Calculated properties

transition-state theory on r²SCAN+rVV10 (no better than guessing on published processes) gives the initial uptake of bis(cyclopentadienyl)ruthenium with no inhibitor on bare WC(0001), ending in W versus amorphous SiO2 with 4.1 OH per nm² (precursor at 10 Pa) (remark: this method missed its lab check on sticking probabilities; first steps on ideal surfaces, not a film's selectivity; one patch of a glass that a learned potential made; the slab has a lower form; this approach missed its lab check on selectivity; uptake on WC(0001) may be too high) a log10(rate on WC(0001) / rate on SiO₂) at 150 °C of 18.2, a log10(rate on WC(0001) / rate on SiO₂) at 250 °C of 14.6 and a log10(rate on WC(0001) / rate on SiO₂) at 350 °C of 12.2.